First-principles data

formula	symmetry	case	theory	remark	result
kesterite Cu2GeTe4Zn	-	Ag replacing Zn, 1 of 5 replaced	MS0	doubtful: it includes the strain energy of another functional's geometry	substitution energy 0.65 eV
Ta6Mo	I4/mmm	V substituting for Ta (site 2 of 3), 1 in 30	PBEsol	-	substitution energy 0.18 eV
SrAl4O7	C2/c	Te substituting for Al (site 1 of 2), 1 in 8	LDA	-	M_tot per cell 1.001 μB; max. atomic spin moment m_s 0.336 μB
Sc3AgIn2	P-3m1	-	PET-OMat-S (machine-learned potential)	-	average volume per atom 22.0 Å^3/atom